1. B-Nb2O5 (C2/c), O vacancy, site 8f at 0.11 0.45 0.97: HSE06 hybrid DFT (remark: further charges may be stable) ZPL energy for hole capture by the +1 charge state 3.46 eV, structural relaxation energy after a defect of charge +1 captures a hole 0.99 eV, ⟨ħω⟩ (h⁺ capture, initial q = +1) 81 meV, lower bound on the HR factor for hole capture at charge +1 12.3, classical barrier height E_b for nonradiative h⁺ capture at q = +1 1.54 eV, photoluminescence peak energy for radiative recombination of a valence-band hole with the defect in charge state +1 2.47 eV
2. GeSi2O6 (#15), substitutional Sb impurity at the Ge site: r2SCAN with HSE06 band edges number of singly occupied orbitals in the +1 charge state 0.00, number of singly occupied orbitals in the 0 charge state 1, number of singly occupied orbitals in the -1 charge state 0.00
3. CaLaBiFeO6 (#7): r2SCAN meta-GGA Fe-site μ_spin magnitude (incl. SOC) 3.73 μ_B, net spin moment with SOC 4.06 μB per formula unit
4. Ge5AsTe4 (I4/mmm), (103) surface, ending in half a plane of Ge over Te and Ge: r2SCAN+rVV10 E_surf 0.36 J/m2